Compound; Space group; Functional; E_f [eV atom⁻¹]
NaLiCdI4; P2/m, #10; r2SCAN+D3(BJ)-ATM; -1.33